(010) β-Ga2O3 hydroxylated to 5.8 bridging and 5.8 terminal OH/nm², surface O atom (bonded to 2 Ga, and to Ga of the adsorbate; 2.1 Å below the adsorbate-free surface's top heavy atom) beside the adsorbed product of the step O-GaMe2* → O-Ga(CH2)* + CH4 (earlier: GaMe3 binds at O-H and loses Me as CH4), adsorbed at a surface density of 0.73 × 10¹⁴ per cm²
functional: r2SCAN ΔSCF on r2SCAN+rVV10 geometries
remark: its lab check passed, but had no case like this; the product may have lower forms
O 1s binding energy (referenced to the vacuum level of the adsorbate-free surface, calibrated to one measured line): 535.86 eV
O 1s binding energy shift relative to the substrate peak: 0.12 eV
O 1s core-level shift excluding final-state screening, relative to the same line of the substrate: -0.17 eV
final-state (screening) contribution to the O 1s binding energy shift from the substrate line: 0.29 eV

bare cubic TaN(100), distorted, O atom (bonded to C, and to Ta of the surface; O-C 1.20 Å, O-surface Ta 2.28 Å; one of 2 alike) of intact adsorbed W(CO)6, coverage 0.65 per nm²
functional: RPBE ΔSCF on r2SCAN+rVV10 geometries
remark: its lab check passed, but had no case like this; the thin slab distorts; the surface is metastable, as it has a lower form; a lower magnetic state wasn't used; the slab is probably too thin, so it may be 0.4 eV off
binding energy of the O 1s photoemission line (zero at the Fermi level, calibrated using one measured line): 532.69 eV

ZnO(10-10) (wurtzite, clean surface), surface O atom (bonded to 4 Zn; 0.1 Å below the adsorbate-free surface's top heavy atom) beside the adsorbed product of the step WF6 → WF5* + F*, adsorbed at a surface density of 0.75 × 10¹⁴ per cm²
functional: HSE06 ΔSCF on r2SCAN+rVV10 geometries
remark: its lab check passed, but had no case like this; the product may have lower forms
O 1s binding energy (referenced to the vacuum level of the adsorbate-free surface, calibrated to one measured line): 535.04 eV
O 1s binding energy shift relative to the substrate peak: -0.33 eV

hydroxylated monoclinic HfO2(-111) surface (2.3 terminal OH/nm², 2.3 bridging OH/nm²), surface O atom (bonded to 2 H and Hf; 0.2 Å above the adsorbate-free surface's top heavy atom) beside intact adsorbed Co(CO)3(NO), adsorbed at a surface density of 0.76 × 10¹⁴ per cm²
functional: HSE06 ΔSCF on r2SCAN+rVV10 geometries
remark: its lab check passed, but had no case like this; a bond of the surface opens
O 1s binding energy (referenced to the vacuum level of the adsorbate-free surface, calibrated to one measured line): 539.81 eV
O 1s binding energy shift relative to the substrate peak: 4.62 eV

clean anatase TiO2(101) surface, O atom (in C3H7O; bonded to C, and to Ti of the surface) of the adsorbed product of the step Ti(OiPr)4 → Ti(OiPr)3* + OiPr*, adsorbed at a surface density of 0.86 × 10¹⁴ per cm²
functional: r2SCAN ΔSCF on r2SCAN+rVV10 geometries
remark: its lab check passed, but had no case like this; the product may have lower forms
O 1s binding energy (referenced to the vacuum level of the adsorbate-free surface, calibrated to one measured line): 536.35 eV
O 1s binding energy shift relative to the substrate peak: 0.77 eV
O 1s core-level shift excluding final-state screening, relative to the same line of the substrate: 0.22 eV
final-state (screening) contribution to the O 1s binding energy shift from the substrate line: 0.55 eV

clean W(110) surface, O atom (bonded to C and Si) of intact adsorbed Si(OEt)4, adsorbed at a surface density of 0.88 × 10¹⁴ per cm²
functional: RPBE ΔSCF on r2SCAN+rVV10 geometries
remark: its lab check passed, but had no case like this; partly dissociated, with a bond stretched by over 18%; at best metastable, as a reacted form is lower; the hole is probably overscreened in this small cell
binding energy of the O 1s photoemission line (zero at the Fermi level, calibrated using one measured line): 532.23 eV

α-cristobalite SiO2(101) with 4.9 single silanols per nm², surface O atom (bonded to Si, and to Zn of the adsorbate; 0.2 Å below the adsorbate-free surface's top heavy atom) beside the adsorbed product of the step O-ZnMe* + O3 → O-Zn(OOOMe)* (earlier: ZnMe2 binds at O-H and loses Me as CH4), coverage 0.61 per nm²
functional: r2SCAN ΔSCF on r2SCAN+rVV10 geometries
remark: its lab check passed, but had no case like this; the product may have lower forms
O 1s binding energy (referenced to the vacuum level of the adsorbate-free surface, calibrated to one measured line): 536.40 eV
O 1s binding energy shift relative to the substrate peak: -1.57 eV
O 1s core-level shift excluding final-state screening, relative to the same line of the substrate: -1.16 eV
final-state (screening) contribution to the O 1s binding energy shift from the substrate line: -0.41 eV

bare MgO(100), surface O atom (bonded to 5 Mg, and to Si of the adsorbate; 0.2 Å above the adsorbate-free surface's top heavy atom) beside intact adsorbed SiH2(NHtBu)2, coverage 0.71 per nm²
functional: PBEsol ΔSCF on r2SCAN+rVV10 geometries
remark: its lab check passed, but had no case like this
O 1s binding energy (referenced to the vacuum level of the adsorbate-free surface, calibrated to one measured line): 535.32 eV
O 1s binding energy shift relative to the substrate peak: 1.28 eV

hydroxylated (0001)-oriented α-Al2O3 slab with 5.1 singly coordinated and 5.1 bridging OH groups per nm², surface O atom (bonded to H and Al, and to Hf of the adsorbate; level with the adsorbate-free surface's top heavy atom; one of 2 alike) beside intact adsorbed HfCl4, adsorbed at a surface density of 0.73 × 10¹⁴ per cm²
functional: HSE06 ΔSCF on r2SCAN+rVV10 geometries
remark: its lab check passed, but had no case like this; a bond of the surface opens
O 1s binding energy (referenced to the vacuum level of the adsorbate-free surface, calibrated to one measured line): 538.49 eV
O 1s binding energy shift relative to the substrate peak: 2.00 eV

InGaZnO4 (amorphous, 6.9 surface OH per nm²), surface O atom (bonded to Ga and In, and to In of the adsorbate; 2.0 Å below the adsorbate-free surface's top heavy atom; one of 2 alike) beside the adsorbed product of the step O-InCl2* + H2O → O-InCl(OH)* + HCl (earlier: InCl3 monomer binds at O-H and loses Cl as HCl), adsorbed at a surface density of 0.86 × 10¹⁴ per cm²
functional: PBEsol ΔSCF on r2SCAN+rVV10 geometries
remark: its lab check passed, but had no case like this; one small patch, and a learned potential made the glass; the surface is metastable, as it has a lower form; the product may have lower forms
O 1s binding energy (referenced to the vacuum level of the adsorbate-free surface, calibrated to one measured line): 535.08 eV
O 1s binding energy shift relative to the substrate peak: 0.44 eV

clean diamond(100) in the symmetric-dimer (2×1) structure, O atom (bonded to Mo) of intact adsorbed MoO2Cl2, adsorbed at a surface density of 0.99 × 10¹⁴ per cm²
functional: PBEsol ΔSCF on r2SCAN+rVV10 geometries
remark: its lab check passed, but had no case like this; partly dissociated, with a bond stretched by over 18%; less sure, as electrons probably drifted into a level that the hole pulls down
O 1s binding energy (referenced to the vacuum level of the adsorbate-free surface, calibrated to one measured line): 536.61 eV

hydroxylated hexagonal La2O3(0001) (10.0 OH/nm²), O atom (bonded to C, and to 2 La of the surface) of intact adsorbed acetic acid, adsorbed at a surface density of 0.83 × 10¹⁴ per cm²
functional: HSE06 ΔSCF on r2SCAN+rVV10 geometries
remark: its lab check passed, but had no case like this; one of several forms of this termination; the surface is metastable, as it has a lower form; at best metastable, as a reacted form is lower; a bond of the surface opens; a little less sure, as it converged slowly
O 1s binding energy (referenced to the vacuum level of the adsorbate-free surface, calibrated to one measured line): 534.22 eV

bare Ir(111), O atom (in C2CoNO3; bonded to C; O-C 1.14 Å) of reacted Co(CO)3(NO) (split into C2CoNO3 (on Ir) and CO (on Ir)), coverage 0.98 per nm²
functional: RPBE ΔSCF on r2SCAN+rVV10 geometries
remark: its lab check passed, but had no case like this; other products may be lower; a charge-transfer final state, so the main line may lie higher
binding energy of the O 1s photoemission line (zero at the Fermi level, calibrated using one measured line): 532.11 eV

amorphous Ta2O5 with 4.7 OH per nm², surface O atom (bonded to 2 Ta; 1.9 Å below the adsorbate-free surface's top heavy atom) beside the adsorbed product of the step O-H* + O-Ta(NMe2)4* → (O)2Ta(NMe2)3* + HNMe2 (earlier: Ta(NMe2)5 binds at O-H and loses NMe2 as HNMe2), coverage 0.79 per nm²
functional: PBEsol ΔSCF on r2SCAN+rVV10 geometries
remark: its lab check passed, but had no case like this; one small patch, and a learned potential made the glass; the surface is metastable, as it has a lower form; the product may have lower forms
O 1s binding energy (referenced to the vacuum level of the adsorbate-free surface, calibrated to one measured line): 535.09 eV
O 1s binding energy shift relative to the substrate peak: -0.25 eV

Ge(100)-(2×1) with one OH and one H coadsorbed on each dimer in a non-alternating arrangement along the row, surface O atom (bonded to H and Ge, and to Mg of the adsorbate; 0.1 Å below the adsorbate-free surface's top heavy atom) beside the adsorbed product of the step O-H* + MgCp2 → O-Mg(C5H5)* + CpH, adsorbed at a surface density of 0.78 × 10¹⁴ per cm²
functional: HSE06 ΔSCF on r2SCAN+rVV10 geometries
remark: its lab check passed, but had no case like this; the product may have lower forms
O 1s binding energy (referenced to the vacuum level of the adsorbate-free surface, calibrated to one measured line): 537.01 eV

bare Cu(111), O atom (bonded to C; O-C 1.14 Å; one of 2 alike) of intact adsorbed Co2(CO)8, coverage 1.14 per nm²
functional: RPBE ΔSCF on r2SCAN+rVV10 geometries
remark: its lab check passed, but had no case like this; at best metastable, as a reacted form is lower; a charge-transfer final state, so the main line may lie higher
binding energy of the O 1s photoemission line (zero at the Fermi level, calibrated using one measured line): 533.28 eV

clean Ru(0001) surface, O atom (bonded to C and Si, and to Ru of the surface; one of 2 alike) of intact adsorbed Si(nPr)(OMe)3, adsorbed at a surface density of 0.63 × 10¹⁴ per cm²
functional: RPBE ΔSCF on r2SCAN+rVV10 geometries
remark: its lab check passed, but had no case like this
binding energy of the O 1s photoemission line (zero at the Fermi level, calibrated using one measured line): 532.85 eV

monoclinic ZrO2(010) between TiN(001) electrodes with 5.5 more O per nm², O atom (bonded to 2 Ti at 1.94 to 2.07 Å and 1 Zr at 2.01 Å; 2.7 Å from the defect's centre; 1.7 Å into the monoclinic ZrO2(010) from the electrode's outer plane) at F on O's site (2.0 Å into the monoclinic ZrO2(010) from the electrode's outer plane) in a stack
functional: LAK ΔSCF on r2SCAN geometries
remark: atoms' shifts narrowly missed their lab check; one small model of the interface; the oxide's binding energies are probably too high
O 1s CEBE (zero at EF, scale calibrated to one measured line): 529.80 eV

clean bixbyite In2O3(111) surface, O atom (bonded to Mo, and to In of the surface) of intact adsorbed MoO2Cl2, adsorbed at a surface density of 0.56 × 10¹⁴ per cm²
functional: HSE06 ΔSCF on r2SCAN+rVV10 geometries
remark: its lab check passed, but had no case like this; at best metastable, as a reacted form is lower; less sure, as electrons probably drifted into a level that the hole pulls down
O 1s binding energy (referenced to the vacuum level of the adsorbate-free surface, calibrated to one measured line): 536.54 eV
O 1s binding energy shift relative to the substrate peak: 1.63 eV

β-Si3N4(10-10) with 4.5 NH2 and 4.5 NH per nm², O atom (in C5H7O2, which has no bond to the surface; bonded to C; accepting 3 H bonds from N; one of 2 alike) of reacted acetylacetone (enol) (split into C5H7O2 (with no bond to the surface) and H (on N)), coverage 0.76 per nm²
functional: HSE06 ΔSCF on r2SCAN+rVV10 geometries
remark: its lab check passed, but had no case like this; other products may be lower
O 1s binding energy (referenced to the vacuum level of the adsorbate-free surface, calibrated to one measured line): 534.78 eV

amorphous Al2O3 sandwiched between TiN(001) electrodes, added O atom (bonded to 6 Ti at 2.16 to 2.21 Å; 4.2 Å into the electrode from the electrode's outer plane) at O on N's site (4.2 Å into the electrode from the electrode's outer plane) in a stack
functional: LAK ΔSCF on r2SCAN geometries
remark: atoms' shifts narrowly missed their lab check; one small model of the interface; the stack has a lower, rebuilt form
O 1s CEBE (zero at EF, scale calibrated to one measured line): 531.45 eV

a-Al2O3 between two TaN(001) contacts (4.8 extra O/nm²), O atom (bonded to 1 Ta at 1.86 Å and 1 Al at 1.91 Å with an angle of 109°; bonded to the added Ta; 4.1 Å into the amorphous Al2O3 from the electrode's outer plane) at Ta on Al's site (2.4 Å into the amorphous Al2O3 from the electrode's outer plane) in a stack
functional: r2SCAN ΔSCF
remark: atoms' shifts narrowly missed their lab check; one small model of the interface; the stack has a lower, rebuilt form; the oxide's binding energies are probably too high
O 1s CEBE (zero at EF, scale calibrated to one measured line): 531.00 eV

hydroxylated rutile-phase SnO2(110) with 4.7 on-top OH and 4.7 bridging OH per square nanometre, surface O atom (bonded to H and Sn, and to Ti of the adsorbate; 0.1 Å above the adsorbate-free surface's top heavy atom) beside the adsorbed product of the step O-H* + TiCl4 → O-TiCl3* + HCl, adsorbed at a surface density of 0.78 × 10¹⁴ per cm²
functional: HSE06 ΔSCF on r2SCAN+rVV10 geometries
remark: its lab check passed, but had no case like this; the product may have lower forms
O 1s binding energy (referenced to the vacuum level of the adsorbate-free surface, calibrated to one measured line): 536.94 eV
O 1s binding energy shift relative to the substrate peak: 0.91 eV

amorphous Al2O3 capacitor with W(110) electrodes and 6.2 excess O atoms per nm², O atom (bonded to 3 Al at 1.73 to 1.82 Å; 2.8 Å from the defect's centre; 3.3 Å into the amorphous Al2O3 from the electrode's outer plane) at N on O's site (1.2 Å outside the electrode's outer plane) in a stack
functional: PBEsol ΔSCF on r2SCAN geometries
remark: atoms' shifts narrowly missed their lab check; one small model of the interface; the stack has a lower, rebuilt form; the oxide's binding energies are probably too high
O 1s CEBE (zero at EF, scale calibrated to one measured line): 531.86 eV